How well do first-principles methods describe β-LiSn?

Lattice constant a. Calculations give 4.433 Å with r²SCAN. Measurements give 4.387 Å (β).

Lattice constant c. Calculations give 25.72 Å with r²SCAN. Measurements give 25.511 Å (β).